Calculated properties

- As₂La₂SSc₄ (space group Cm, No. 8), -2.4% (001) biaxial strain: r2SCAN strain energy 9.536 meV atom⁻¹, average in-plane normal stress (+ tensile, − compressive) -2.615 GPa